DFT results

We ran r²SCAN+rVV10 on r²SCAN geometries on cleavage on the (100) plane of CoSi (P213) (B20 structure, cut between atomic planes 1.28 Å apart, with Co and Si outermost on both sides) (remark: not checked against measurements; r2SCAN probably overstates the clean faces' magnetism) and found that its relaxed W_sep (1×1 cell, total for the two surfaces) is 4.69 J/m², its rigid decohesion energy (sum over both surfaces, no relaxation) is 4.97 J/m² and its σ_max of the rigid traction–separation curve (estimated at the r²SCAN peak position) is 36.6 GPa.
When cleavage through a sheet of Al on Cu sites in the (100) plane of copper (Cu) (Fm3̄m, #225) (Al areal density 3.92 nm⁻², i.e. 1 per 4 in-plane primitive cells, uncharged cell, interlayer spacing 1.79 Å at the cut) is calculated with r²SCAN+rVV10 on r²SCAN geometries (remark: not checked against measurements), the relaxed work of separation W_sep (both surfaces combined) is 3.97 J/m².
We ran r2SCAN meta-GGA on cleavage on the (010) plane of titanium disilicide (TiSi₂) (Cmcm, #63) (C49 phase in the a < c < b setting, cut between layers 1.57 Å apart, Si termination on both surfaces) (remark: not checked against measurements) and found that its relaxed W_sep (1×1 cell, total for the two surfaces) is 3.62 J/m², its rigid decohesion energy (sum over both surfaces, no relaxation) is 3.70 J/m², its peak tensile stress in unrelaxed cleavage is 28.8 GPa, its crack opening at the maximum of the traction–separation curve is 0.55 Å and its rigid separation energy per cut bond is 0.48 eV.
When cleavage on the (100) plane of beryllium selenide (BeSe) (F4̄3m, #216) (stepped cut, 5.17 × 5.17 Å cell) is calculated with PBEsol on rescaled r²SCAN geometries (remark: not checked against measurements; may depend on the slab's thickness), the ideal work of separation to form two relaxed surfaces in the most favorable configuration found with r2SCAN is 2.02 J/m².
We ran r2SCAN meta-GGA on cleavage on the (111) plane of SrTiO3 (Pm-3m) (cubic perovskite structure, with a stepped cut in a cell of 5.52 × 9.57 Å) (remark: not checked against measurements; in r2SCAN the structure is unstable, or nearly so, even before it's strained; may depend on the slab's thickness) and found that its ideal work of separation to form two relaxed surfaces in the most favorable configuration found with r2SCAN is 2.81 J/m².
We ran r²SCAN+rVV10 on r²SCAN geometries on cleavage on the (111) plane of cadmium selenide (CdSe) (F4̄3m, #216) (stepped cut, 8.67 Å × 8.67 Å cell with a cell angle of 60°) (remark: not checked against measurements; may depend on the slab's thickness) and found that its ideal work of separation to form two relaxed surfaces in the most favorable configuration found with r2SCAN is 1.148 J/m².
When cleavage on the (110) plane of ZnTe (F-43m) (cut between atomic planes 2.16 Å apart, with Zn and Te outermost on both sides) is calculated with r2SCAN meta-GGA (remark: not checked against measurements), the relaxed W_sep (1×1 cell, total for the two surfaces) is 0.644 J/m², the rigid decohesion energy (sum over both surfaces, no relaxation) is 1.279 J/m², the peak tensile stress in unrelaxed cleavage is 8.78 GPa, the crack opening at the maximum of the traction–separation curve is 0.6 Å and the rigid separation energy per cut bond is 1.06 eV.
We ran r2SCAN meta-GGA on cleavage on the (111) plane of tantalum nitride (TaN) (Fm3̄m, #225) (cleavage between adjacent Ta and N planes spaced 1.27 Å apart) (remark: not checked against measurements; in r2SCAN the structure is unstable, or nearly so, even before it's strained; may depend on the slab's thickness; the slab may have begun to change phase, so it may depend on the thickness; the clean faces are a reconstruction, which may need heat to form; the slab has begun to turn into another phase) and found that its relaxed W_sep (1×1 cell, total for the two surfaces) is 2.67 J/m².
We ran RPBE on rescaled r²SCAN geometries on cleavage through a sheet of Ni on Ir sites in the (111) plane of Ir (Fm-3m) (3.91 Ni per nm² or 1 per 4 primitive cells of the plane, neutral cell, cut between atomic planes 2.22 Å apart) (remark: not checked against measurements; may be of another magnetic state) and found that its relaxed work of separation W_sep (both surfaces combined) is 4.13 J/m².
When cleavage on the (100) plane of InAs (F-43m) (cut between atomic planes 1.53 Å apart, with In outermost on one side and As on the other) is calculated with HSE06 on r²SCAN geometries (remark: not checked against measurements; the clean faces are a reconstruction, which may need heat to form; may depend on the slab's thickness), the relaxed W_sep (1×1 cell, total for the two surfaces) is 2.65 J/m².
We ran RPBE on rescaled r²SCAN geometries on cleavage on the (10-11) plane of scandium (Sc) (P6₃/mmc, #194) (interlayer spacing 2.10 Å at the cleavage plane) (remark: not checked against measurements) and found that its relaxed W_sep (1×1 cell, total for the two surfaces) is 2.24 J/m², its rigid decohesion energy (sum over both surfaces, no relaxation) is 2.32 J/m² and its σ_max of the rigid traction–separation curve (estimated at the r²SCAN peak position) is 9.99 GPa.